Formula & Symmetry & System & Theory & Theoretical G0W0 bandgap mismatch relative to a target of 1.7 eV [eV] \\
\hline
BaCdSbH & P3m1 & start: r²SCAN & derived from G0W0@r2SCAN & 0.06 \\